Computed values

compound & symmetry & method & remark & D$_{calc}$ [g/cm^3] & experimental value \\
\hline
Sn2P2S6 & R-3 & r²SCAN+rVV10 & elastically unstable & 3.39 & Sn2P2S6 (monoclinic, first modification): density = 3.54 g/cm³ \\
Nb5Te & Cmmm & DFT (r2SCAN) & elastically unstable & 8.86 & - \\
Ag$_4$Zn$_3$Al & P4/mmm & DFT (r2SCAN) & - & 8.67 & - \\
BaRhOF$_4$ & Pbcm & DFT (r2SCAN) & - & 5.59 & - \\